Computed values

HSE06 hybrid DFT gives AuMg4 (I4/mmm) (remark: doubtful: it relaxed to a cell whose proportions differ from the given one's by over 8%; without LO-TO splitting) a top optical phonon of 285 cm-1. DFT (PBEsol) gives Ti₄C₂AsSe (P6̄m2) (remark: without LO-TO splitting) a top optical phonon of 604 cm-1. DFT (PBEsol) predicts that AgCdAu₆ (Cmmm) (remark: without LO-TO splitting) has a top optical phonon of 160 cm-1. BLYP gives LiBSe₂ (I4̄2d) (pressurized to 1.5 GPa) (remark: without LO-TO splitting) a top optical phonon of 564 cm-1.